According to PET-MAD-S 1.6 (machine-learned potential), Pt4Pd4Si [Cm] (remark: doubtful: the cell and its end members may not have kept one structure) has an excess enthalpy over a mechanical mixture of I4/mmm Pd8Si and I4/mmm Pt8Si of -38.24 meV/atom.